Simulation summary

According to DFT-LDA, Zn substituting for Cd (site 2 of 2) in Cd5HgSe6 [P31m] (1 in 15) (remark: doubtful: it includes the strain energy of another functional's geometry) has a ΔE$_{sub}$ of -0.05 eV.

According to r²SCAN+D3(BJ), the (110) face of tetragonal Pd$_2$VZn [#123] (3.9 Å slab) has a density of states N(E) averaged over approximately E$_F$ ± 0.2 eV of 1.100 states/eV per atom.

According to BEEF-vdW, a V$_{\mathrm{Li}}^{0}$ center in cubic LiPd$_2$ [#227] (Li-rich limit, 24-atom supercell) (remark: doubtful) has a defect formation enthalpy ΔH$_f$ of 2.27 eV.

At the HSE06 hybrid DFT level, a Bi$_{\mathrm{Ti}}$ center in triclinic Ca$_4$N$_4$Ti [#2] (1 out of 4) shows a theoretical largest spacing between adjacent energy levels near the Fermi level of 1.180 eV, a theoretical E$_{gap}$ (HOMO-LUMO) of 1.180 eV, a total magnetization of the cell of 1 Bohr magnetons and a maximum spin magnetic moment on a single atom of 0.398 Bohr magnetons.

According to r²SCAN+D3(BJ), a P$_{\mathrm{Se}}$ center (site 1 of 2) in ε-indium(II) selenide [#187] (1 out of 16) (remark: doubtful: the moment doesn't fit the electron count, so bands are partly filled on this k-mesh) has a total magnetization of the cell of 0.538 Bohr magnetons and a maximum spin magnetic moment on a single atom of 0.078 Bohr magnetons.

According to r²SCAN+D4, a neutral Ga vacancy (site 2 of 4) in InGa4AlSb6 [Pm] (24-atom cell, from the pure elements) (remark: doubtful: it includes the strain energy of another functional's geometry) has a defect formation enthalpy ΔH$_f$ of 2.46 eV.

At the r²SCAN+D3(BJ) level, an O$_{\mathrm{i}}^{0}$ center in hexagonal Au$_4$Mg$_6$Sr [#187] (supercell of 33 atoms) shows a density of states N(E) averaged over approximately E$_F$ ± 0.4 eV of 0.372 states/eV per atom.

According to r2SCAN meta-GGA, orthorhombic AgPb$_4$ [#68] has an average volume per atom of 29.2 Å3/atom.

According to r2SCAN meta-GGA, an In$_{\mathrm{Ge}}$ center (9-fold site) in hexagonal Ge$_4$Ni$_6$Sc [#187] (1 out of 12) has a cell parameter a of 6.801 angstrom, a unit-cell edge length c of 3.654 angstrom, an average distance from the dopant site to its 9 nearest neighbors of 2.522 angstrom and a ΔV/V (per-atom volumes) of 2.022 %.

At the DFT (PBEsol) level, tetragonal CaO$_5$Sr$_4$ [#87] shows a C$_{13}$ of 50.31 GPa, a C$_{33}$ of 188.4 GPa, a C$_{44}$ of 57.45 GPa, a Voigt-Reuss-Hill Poisson ratio ν$_{VRH}$ of 0.236, a polycrystalline longitudinal sound velocity of 6.096 km/s and an aggregate shear-wave velocity V$_S$ of 3.585 km/s.

At the r²SCAN-L level, a H$_{\mathrm{i}}^{0}$ center in tetragonal silver bismuth tungstate (AgBiW$_2$O$_8$) [#82] (24-atom cell, chemical potentials of the pure elements) (remark: doubtful: it includes the strain energy of another functional's geometry) shows a defect formation enthalpy ΔH$_f$ of 1.13 eV.

According to GAM, monoclinic Ba$_2$Ga$_2$GeSb$_6$Sn [#6] has an average volume per atom of 37.2 Å3/atom.

According to HSE06 hybrid DFT, perovskite GaO$_3$Y has a cell parameter a of 5.529 angstrom, a unit-cell edge length b of 7.539 angstrom, a unit-cell edge length c of 5.249 angstrom, a mass density of 6.272 g/cm³, an avg. NN distance r$_{NN}$ of 2.029 angstrom and a minimum interatomic distance of 1.977 angstrom.

According to optB88-vdW, the (10-11) face of rhombohedral Ag$_2$BaGa$_2$Mg$_2$ [#166] (11.6 Å slab) has a theoretical band gap of 0.00 eV.

At the HSE06 hybrid DFT level, a neutral Pt-on-Ru antisite in RuRhPt6 [P4/mmm] (32-atom cell) shows a density of states N(E) averaged over approximately E$_F$ ± 0.4 eV of 1.100 states/eV per atom.

According to PET-MAD-S 1.6 (machine-learned potential), Hf3ZrPt4Al2Bi2 [C2] has a ΔH$_f$ of -0.94 eV/atom.

At the r2SCAN meta-GGA level, a neutral Se vacancy (next to 3 Cd and 1 Zn) in Cd3Zn2Se4Te [Imm2] (30-atom cell, from the pure elements) shows a defect formation enthalpy ΔH$_f$ of 2.90 eV.

According to r2SCAN meta-GGA, the (10-10) face of rhombohedral Ir$_3$Ru [#166] (7.8 Å slab) has a work function Φ of 5.08 eV.

According to r²SCAN+D3(BJ)-ATM, NaYSSe [R3m] has a m$_e$* of 0.53 m0.

At the SevenNet-l3i5 (machine-learned potential) level, rhombohedral Co$_3$Ni [#166] shows a ΔH$_f$ of -0.04 eV/atom.

At the r²SCAN+D3(BJ) level, rhombohedral GaRhSr$_2$ [#160] shows a theoretical band gap of 0.00 eV.

At the LDA (VWN) level, the (100) face of tetragonal CuInNi$_2$ [#139] (7.7 Å slab) shows a density of states N(E) averaged over approximately E$_F$ ± 0.2 eV of 0.601 states/eV per atom.

According to r2SCAN meta-GGA, monoclinic CoNi$_3$Pt$_4$Si$_4$ [#6] has a density of states N(E) averaged over approximately E$_F$ ± 0.4 eV of 0.288 states/eV per atom.

At the HSE06 hybrid DFT level, an Al$_{\mathrm{Pt}}^{0}$ center in tetragonal Al$_4$Ir$_3$Pt [#123] (32-atom cell, chemical potentials of the pure elements) (remark: doubtful: it includes the strain energy of another functional's geometry) shows a defect formation enthalpy ΔH$_f$ of 2.59 eV.

According to AM05, orthorhombic As$_4$GaIn$_5$Sb$_2$ [#25] has a theoretical E$_{gap}$ (HOMO-LUMO) of 0.000 eV.

According to DFT (PBEsol), Ca2Ag4ZnAl3 [P-4m2] has a density of states N(E) averaged over approximately E$_F$ ± 0.4 eV of 0.473 states/eV per atom.

At the HSE06 hybrid DFT level, the (0001) face of trigonal Bi$_2$Hg [#164] (10.7 Å slab) (remark: doubtful: it includes the strain energy of another functional's geometry) shows a surface energy of 0.86 J m-2.

At the PBEsol+D3(BJ) level, a V$_{\mathrm{Ga}}^{0}$ center (site 1 of 5) in trigonal Ga$_5$In$_3$Se$_7$Te [#156] (48-atom cell, chemical potentials of the pure elements) (remark: doubtful: it includes the strain energy of another functional's geometry) shows a defect formation enthalpy ΔH$_f$ of 3.16 eV.

According to HSE06 hybrid DFT, a Rb$_{\mathrm{Fr}}$ center in rhombohedral Cl$_3$FrTl [#148] (1 out of 6) has a theoretical E$_{gap}$ (HOMO-LUMO) of 2.292 eV.

At the HSE06 hybrid DFT level, a neutral O vacancy in Al4CN2O [I-42m] (40-atom cell) shows a theoretical largest spacing between adjacent energy levels near the Fermi level of 2.622 eV and a theoretical E$_{gap}$ (HOMO-LUMO) of 2.622 eV.

According to r²SCAN+rVV10, CsCl-type CoSc has a net magnetization of 0.10 μB per atom.

According to DFT (PBEsol), tetragonal Ag$_3$Cu$_7$ [#123] has a ΔH$_f$ of 0.04 eV/atom.